Computed values

Task: estimate the r²SCAN+rVV10//rev-vdW-DF2 result for the reaction Mo(cyclo[C(CH2)CHCHCHCHCH])(PhMe)* → Mo(PhMe)* + cyclo[C(CH2)CHCHCHCHCH]* on Mo(110) (remark: this method puts whole depositions too far uphill).
Answer: reaction energy (each species adsorbed separately) -0.54 eV